Simulation summary

interstitial F at the metastable form of the coincidence interface of Si-terminated NiSi2(111) with N-terminated TiN(111) (one impurity atom per 0.88 nm², near-coincidence match of 7:12 surface cells, in-plane rotation 10.9°, misfit accommodated by straining TiN -2.8% and -2.8%) was studied in RPBE (remark: not checked against measurements; an idealized interface, with no sites tried inside the TiN; the clean interface may be only metastable), where its lowest segregation energy relative to an interstitial site in bulk NiSi₂ (negative = favored) equals -1.84 eV.